Hf2MoFe [Fm-3m] / r2SCAN / lowest optical phonon at the zone centre (negative if imaginary): 151.3 cm⁻¹
MnAl2 [P4/mmm] / PBEsol / lowest optical phonon at the zone centre (negative if imaginary): 215.9 cm⁻¹
GaAlNP [R3m] / MACE-MPA-0 (machine-learned potential) / lowest optical phonon at the zone centre (negative if imaginary): 109.8 cm⁻¹
GeSi2 [I41/amd] / r2SCAN / lowest optical phonon at the zone centre (negative if imaginary): 105.4 cm⁻¹ / mean lattice thermal conductivity at 300 K: 71.29 W/(m K) / lattice thermal conductivity across the c axis at 300 K: 81.83 W/(m K)